Calculated properties

- cubic NiSbZn (space group F$\bar{4}$3m), (110)-oriented surface, 4.1 Å thick: GGA-PBEsol (remark: doubtful) N(E) within ~0.2 eV of E$_{F}$ 0.658 states/eV per atom
- rhombohedral CMo$_{3}$P$_{2}$ (space group R32): GGA-PBEsol N(E) within ~0.2 eV of E$_{F}$ 0.452 states/eV per atom